Crystal & Case & Functional & Remark & Result \\
\hline
gas-phase reaction InCl2(iPr-amd) → InCl2 + iPr-amd & iPr-amd: N,N'-diisopropylacetamidinato & r2SCAN-D4//PBE0-D3(BJ) & not checked against measurements & bond dissociation energy at 298 K (as an enthalpy) 329.6 kJ/mol \\
gas-phase reaction Sn(iPr)(NMe2)3 → Sn(iPr)(NMe2)2 + NMe2 & - & ωB97M(2)//PBE0-D3(BJ) & not checked against measurements & bond dissociation energy at 298 K (as an enthalpy) 255.0 kJ/mol \\
the gas-phase reaction ZnMe(CH2SiMe3) → ZnMe + CH2SiMe3 & - & CCSD(T)//PBE0-D3(BJ) & the same calculation in ωB97M-V missed its lab check & bond dissociation energy at 298 K (as an enthalpy) 327.6 kJ/mol \\
gas-phase reaction Ta(NtBu)(NH2)3 → Ta(NtBu)(NH2)2 + NH2 & - & ωB97M(2)//PBE0-D3(BJ) & not checked against measurements & bond dissociation energy at 298 K (as an enthalpy) 430.9 kJ/mol \\
gas-phase reaction Bi(OH)2 → Bi(OH) + OH & - & CCSD(T)//PBE0-D3(BJ) & not checked against measurements & bond dissociation energy at 298 K (as an enthalpy) 256.5 kJ/mol \\
gas-phase reaction TeMe(NH2) → TeMe + NH2 & - & r2SCAN-D4//PBE0-D3(BJ) & not checked against measurements; spin-orbit coupling is treated only roughly & bond dissociation energy at 298 K (as an enthalpy) 203.6 kJ/mol \\
gas-phase reaction SiMe3(vinyl) → SiMe3 + vinyl & - & CCSD(T)//PBE0-D3(BJ) & not checked against measurements & bond dissociation energy at 298 K (as an enthalpy) 418.2 kJ/mol \\
the gas-phase reaction WCp(CO)2(NO) → W(CO)2(NO) + Cp & - & r2SCAN-D4//PBE0-D3(BJ) & not checked against measurements & bond dissociation energy at 298 K (as an enthalpy) 529.7 kJ/mol \\
the gas-phase reaction AlF → Al + F & - & CCSD(T)//PBE0-D3(BJ) & not checked against measurements & bond dissociation energy at 298 K (as an enthalpy) 669.6 kJ/mol \\
the gas-phase reaction IrBr4 → IrBr3 + Br & - & r2SCAN-D4//PBE0-D3(BJ) & not checked against measurements; a ground state's spin is unsure & bond dissociation energy at 298 K (as an enthalpy) 201.9 kJ/mol \\
the gas-phase reaction SiCl3Br → SiCl3 + Br & - & ωB97M-V//PBE0-D3(BJ) & - & bond dissociation energy at 298 K (as an enthalpy) 379.0 kJ/mol; free energy change ΔG for the reaction at 298 K, 1 bar 337 kJ/mol; free energy change ΔG for the reaction at 500 K, 1 bar 308 kJ/mol; free energy change ΔG for the reaction at 700 K, 1 bar 280 kJ/mol \\
the gas-phase reaction TeH(SMe) → TeH + SMe & - & ωB97M(2)//PBE0-D3(BJ) & not checked against measurements; spin-orbit coupling is treated only roughly & bond dissociation energy at 298 K (as an enthalpy) 204.4 kJ/mol \\
the gas-phase reaction Zr(OMe)4(PMe3) → Zr(OMe)4 + PMe3 & - & r2SCAN-D4//PBE0-D3(BJ) & not checked against measurements & bond dissociation energy at 298 K (as an enthalpy) 45.2 kJ/mol \\
gas-phase reaction GaF3(PH3) → GaF3 + PH3 & - & ωB97M-V//PBE0-D3(BJ) & this method missed its lab check & bond dissociation energy at 298 K (as an enthalpy) 81.2 kJ/mol; free energy change ΔG for the reaction at 298 K, 1 bar 42 kJ/mol; free energy change ΔG for the reaction at 500 K, 1 bar 14 kJ/mol; free energy change ΔG for the reaction at 700 K, 1 bar -14 kJ/mol \\
gas-phase reaction Zn(OAc)2 → Zn(OAc) + OAc & - & r2SCAN-D4//PBE0-D3(BJ) & not checked against measurements & bond dissociation energy at 298 K (as an enthalpy) 397.7 kJ/mol \\
the gas-phase reaction SnMe2(NH2)2 → SnMe(NH2)2 + Me & - & r2SCAN-D4//PBE0-D3(BJ) & - & bond dissociation energy at 298 K (as an enthalpy) 243.7 kJ/mol \\
gas-phase reaction BCl2Br → BCl2 + Br & - & PBE0-D3(BJ) & not checked against measurements & bond dissociation energy at 298 K (as an enthalpy) 410.1 kJ/mol; molar reaction entropy Δ_rS_m at 298 K and 1 bar 135 J/(mol K) \\
the gas-phase reaction BMe(NH2)2 → B(NH2)2 + Me & - & ωB97M-V//PBE0-D3(BJ) & not checked against measurements & bond dissociation energy at 298 K (as an enthalpy) 446.3 kJ/mol; free energy change ΔG for the reaction at 298 K, 1 bar 399 kJ/mol; free energy change ΔG for the reaction at 500 K, 1 bar 365 kJ/mol; free energy change ΔG for the reaction at 700 K, 1 bar 331 kJ/mol \\
gas-phase reaction AlEt3(NHMe2) → AlEt3 + HNMe2 & - & PBE0-D3(BJ) & this method missed its lab check & bond dissociation energy at 298 K (as an enthalpy) 116.4 kJ/mol; molar reaction entropy Δ_rS_m at 298 K and 1 bar 181 J/(mol K) \\
gas-phase reaction InCl2(hfac) → InCl2 + hfac & hfac: hexafluoroacetylacetonato & PBE0-D3(BJ) & not checked against measurements & bond dissociation energy at 298 K (as an enthalpy) 354.2 kJ/mol; molar reaction entropy Δ_rS_m at 298 K and 1 bar 213 J/(mol K) \\
the gas-phase reaction GaCl2(OH) → GaCl2 + OH & - & r2SCAN-D4//PBE0-D3(BJ) & not checked against measurements & bond dissociation energy at 298 K (as an enthalpy) 400.2 kJ/mol \\
gas-phase reaction AlCl3(CO) → AlCl3 + CO & - & ωB97M(2)//PBE0-D3(BJ) & this method missed its lab check & bond dissociation energy at 298 K (as an enthalpy) 48.1 kJ/mol \\
gas-phase reaction Pd(hfac)2 → Pd(hfac) + hfac & hfac: hexafluoroacetylacetonato & ωB97M-V//PBE0-D3(BJ) & not checked against measurements; the functionals disagree widely & bond dissociation energy at 298 K (as an enthalpy) 324.1 kJ/mol; free energy change ΔG for the reaction at 298 K, 1 bar 249 kJ/mol; free energy change ΔG for the reaction at 500 K, 1 bar 196 kJ/mol; free energy change ΔG for the reaction at 700 K, 1 bar 144 kJ/mol \\
the gas-phase reaction Ge(iPr-amd)2 → Ge(iPr-amd) + iPr-amd & iPr-amd: N,N'-diisopropylacetamidinato & ωB97M-V//PBE0-D3(BJ) & not checked against measurements & bond dissociation energy at 298 K (as an enthalpy) 297.8 kJ/mol; free energy change ΔG for the reaction at 298 K, 1 bar 224 kJ/mol; free energy change ΔG for the reaction at 500 K, 1 bar 174 kJ/mol; free energy change ΔG for the reaction at 700 K, 1 bar 124 kJ/mol \\